## cubic cadmium peroxide, at 300 K
r2SCAN results
frequency at 50% cumulative lattice thermal conductivity: 51 1/cm
frequency at 90% cumulative lattice thermal conductivity: 150 1/cm

## kesterite copper zinc silicon selenide
r2SCAN results
remark: signs depend on the cell's orientation
electronic EO coefficient r41^el: 1.49 pm/V
electronic EO coefficient r63^el: 1.48 pm/V
electronic EO coefficient r51^el: 1.33 pm/V
electronic EO coefficient r13^el: 1.32 pm/V

## CoPdP (P4/nmm)
r2SCAN results
high-energy cut-off of the phonon spectrum: 56 meV

## Rb2Al2Sb2O7 (P-3m1), electrons
r2SCAN+SOC results
Seebeck coefficient at 300 K and a carrier concentration of 1e+18 cm⁻³: -518 μV K⁻¹
Seebeck coefficient at 300 K and a carrier concentration of 1e+19 cm⁻³: -322 μV K⁻¹
Seebeck coefficient at 300 K and a carrier concentration of 1e+20 cm⁻³: -145 μV K⁻¹
Seebeck coefficient at 300 K and a carrier concentration of 1e+21 cm⁻³: -42 μV K⁻¹

## Ba3Te2Se (P-3m1), electrons
r2SCAN+SOC results
maximum power factor divided by relaxation time at 300 K: 10 ×10¹⁰ W/(m K² s)
maximum power factor divided by relaxation time at 600 K: 29 ×10¹⁰ W/(m K² s)
maximum power factor divided by relaxation time at 900 K: 50 ×10¹⁰ W/(m K² s)

## MgCd2ZnSe4 (I-4)
r2SCAN+SOC results
intrinsic Seebeck coefficient at 900 K with DOS scattering: -922 μV K⁻¹

## KBiW2O8 (potassium bismuth double tungstate) (C2/c)
r2SCAN results
remark: without LO-TO splitting
highest-frequency Γ mode without LO–TO splitting: 933 1/cm

## KNiAl2(PO4)3·2H2O (C2/c)
r2SCAN+U results
F_vib including zero-point energy at 50 K: 128 meV per atom
F_vib including zero-point energy at 100 K: 127 meV per atom
F_vib including zero-point energy at 200 K: 120 meV per atom
F_vib including zero-point energy at 298 K: 108 meV per atom
F_vib including zero-point energy at 600 K: 42 meV per atom
F_vib including zero-point energy at 1000 K: -93 meV per atom

## YAg2SbS4 (P2/m), electrons
HSE06+SOC results
maximum power factor divided by relaxation time at 300 K with a Seebeck coefficient magnitude of at least 100 μV/K: 5.5 ×10¹⁰ W/(m K² s)
maximum power factor divided by relaxation time at 600 K with a Seebeck coefficient magnitude of at least 100 μV/K: 38 ×10¹⁰ W/(m K² s)

## Nb2PtSe2S4 (C2/m)
r2SCAN+rVV10 results
average self-force constant of Pt: 232 N/m
average self-force constant of Nb: 276 N/m
average self-force constant of Se: 135 N/m
average self-force constant of S: 170 N/m

## La2O2(CN2) (P-3m1)
r2SCAN results
remark: without LO-TO splitting
highest-frequency Γ mode without LO–TO splitting: 2095 1/cm

## Cu2InAlSe3S (P1)
r2SCAN results
remark: signs depend on the cell's orientation
piezoelectric matrix element e11 (stress-charge form): 0.05 C/m2
piezoelectric matrix element e12 (stress-charge form): 0.06 C/m2
piezoelectric matrix element e13 (stress-charge form): 0.04 C/m2
piezoelectric matrix element e14 (stress-charge form): 0.11 C/m2
piezoelectric matrix element e15 (stress-charge form): -0.01 C/m2
piezoelectric matrix element e16 (stress-charge form): 0.02 C/m2

## Chevrel-phase Mo3S4, S 2p core level, reference: 2H-TaS2, in space group 194
r2SCAN results
binding energy with respect to E_F: 161.44 eV
core-level ΔE_b: 0.63 eV
initial-state CLS: 0.76 eV
final-state contribution to the core-level shift: -0.13 eV

## LaAgMo2O8 (silver lanthanum double molybdate) (I-4), holes
HSE06+SOC results
remark: The holes are so heavy that they may hop rather than move in bands, which the calculation assumes
maximum power factor divided by relaxation time at 300 K: 6.2 ×10¹⁰ W/(m K² s)
maximum power factor divided by relaxation time at 600 K: 9.2 ×10¹⁰ W/(m K² s)
maximum power factor divided by relaxation time at 900 K: 10 ×10¹⁰ W/(m K² s)

## CaTi(BO3)2 (R-3), at 300 K
r2SCAN results
frequency at 50% cumulative lattice thermal conductivity: 103 1/cm
frequency at 90% cumulative lattice thermal conductivity: 237 1/cm

## B2 potassium iodide
r2SCAN and r2SCAN+rVV10 results
maximum polar LO phonon wavenumber: 132 1/cm
lab value: KI (cubic, Fm-3m): zone-centre LO phonon 139 cm⁻¹

## BaSr3Zr4O12 (Pm)
HSE06 results
clamped-ion dielectric permittivity ε(∞): 4.07
refractive index: 2.02
birefringence Δn: 0.010
reflectivity below the band gap: 0.114
optical polarizability: 34.2 Å³ per formula unit

## CuScSeS (C2/m)
r2SCAN results
clamped-ion dielectric permittivity ε(∞): 9.55
ionic dielectric constant ε_ion: 7.48
refractive index: 3.09
birefringence Δn: 0.108
reflectivity below the band gap: 0.261
optical polarizability: 13.8 Å³ per formula unit

## Ga2AlAsTe3 (Cm)
r2SCAN+SOC results
remark: The undoped crystal's own electrons and holes change the coefficient by 10 μV/K or more up to 10¹⁹ per cm³ at 600 K and up to 10¹⁹ at 900 K, and the second set's often at heavier doping and lower temperature too. Those values, of which some even have their sign reversed, hang on the gap, and on giving electrons and holes the same relaxation time. r2SCAN usually makes a gap too narrow. HSE06 gives these bands a gap of 0.75 eV
n_i(300 K): 3.5e+15 cm^-3
n_i(600 K): 8.5e+17 cm^-3
n_i(900 K): 7.4e+18 cm^-3

## Sr2CoWO6 (strontium cobalt tungstate) (C2/m)
r2SCAN+U results
calculated minimum direct energy gap: 2.67 eV
calculated fundamental gap including spin–orbit effects: 2.48 eV

## MgGa2Se4 (magnesium gallium selenide) (R-3m)
r2SCAN+rVV10 results
remark: without LO-TO splitting
highest-frequency Γ mode without LO–TO splitting: 329 1/cm

## CaNb4O8 (Cm)
r2SCAN results
Nb–O nearest-neighbor distance: 1.95 Å
Ca–O nearest-neighbor distance: 2.26 Å

## tetragonal BaCu2S2
r2SCAN+SOC results
remark: The undoped crystal's own electrons and holes change the coefficient by 10 μV/K or more up to 10¹⁸ per cm³ at 600 K and up to 10¹⁹ at 900 K, and the second set's often at heavier doping and lower temperature too. Those values, of which some even have their sign reversed, hang on the gap, and on giving electrons and holes the same relaxation time. r2SCAN usually makes a gap too narrow. HSE06 gives these bands a gap of 1.45 eV
intrinsic a-axis conductivity per unit relaxation time (σ_a/τ) at T = 600 K: 0.014 ×10¹⁸ per Ω m s
intrinsic a-axis conductivity per unit relaxation time (σ_a/τ) at T = 900 K: 0.27 ×10¹⁸ per Ω m s
intrinsic electrical conductivity in the c direction divided by the relaxation time at 600 K: 0.0016 ×10¹⁸ per Ω m s
intrinsic electrical conductivity in the c direction divided by the relaxation time at 900 K: 0.028 ×10¹⁸ per Ω m s

## huntite-type yttrium gallium borate, at 300 K
r2SCAN results
phononic part of the thermal conductivity: 5.1 W/m·K
isotopically pure κ_ph: 5.2 W/m·K
lattice thermal conductivity at a grain size of 100 nm: 4.1 W/m·K
thermal diffusivity due to phonons: 1.9 mm²/s
constant-volume heat capacity: 2.69 MJ/(m³ K)
specific-heat-weighted anharmonic phonon linewidth in percent of frequency: 1.9

## Al6Ge5 (R-3c)
r2SCAN results
rms atomic displacement of aluminum per Cartesian direction at 298 K: 0.104 Å
rms atomic displacement of germanium per Cartesian direction at 298 K: 0.093 Å

## RbKZn2Sb2 (P-3m1), at 300 K
r2SCAN+rVV10 results
median heat-carrier speed in the most thermally conductive direction: 1.7 km/s
median relaxation time τ of the heat carriers in the direction of maximum thermal conductivity: 10 ps

## Pb7SnTe8 (Fm-3m)
r2SCAN+rVV10 results
remark: without LO-TO splitting
highest-frequency Γ mode without LO–TO splitting: 111 1/cm

## ZnZrO3 (zinc zirconate) (R-3c), electrons
HSE06+SOC results
maximum power factor divided by relaxation time at 300 K: 3.5 ×10¹⁰ W/(m K² s)
maximum power factor divided by relaxation time at 600 K: 15 ×10¹⁰ W/(m K² s)
maximum power factor divided by relaxation time at 900 K: 32 ×10¹⁰ W/(m K² s)

## 4Hb-tantalum(IV) sulfide (P6_3/mmc)
r2SCAN+rVV10 results
remark: has imaginary modes
minimum phonon frequency (negative if imaginary): -61 1/cm
largest phonon frequency in the Brillouin zone: 395 1/cm

## stillwellite-type BaBAsO5
r2SCAN results
constant-volume specific heat capacity at 298 K: 0.440 J/(g K)

## LaYO3 (lanthanum yttriate) (Ibca)
r2SCAN results
∂P_a/∂T at constant strain at 300 K: 2.8 MPa/K
b-axis thermal pressure coefficient at 300 K: 3.0 MPa/K
temperature derivative of thermal pressure in the c direction at 300 K: 2.7 MPa/K

## CsPr(SO4)2 (caesium praseodymium sulfate) (Pnna), at 300 K
r2SCAN results
median MFP of heat-carrying phonons: 8.9 nm
median phonon group velocity (heat-carrying modes): 1.6 km/s
median lifetime of heat-carrying phonons: 5.3 ps